Within HSE06 hybrid DFT, VRuTaO₆ (space group P4₂nm) (remark: doubtful) is found to have a calculated band gap of 1.08 eV.
Within HISS, Y3Si2 (space group P4/mbm) is found to have a calculated band gap of 0.00 eV.
VRh₃ (space group Pm3̄m) (uniaxial ε_[001] = +2.4%, ε⊥ = 0) was studied in HSE06 hybrid DFT, where its calculated band gap equals 0.00 eV.
Pb₂SnSe₂Te (space group P3̄m1) (under biaxial strain of +4.5% in the (101̄0) plane, other dimensions fixed) was studied in rev-vdW-DF2, where its calculated band gap equals 0.26 eV.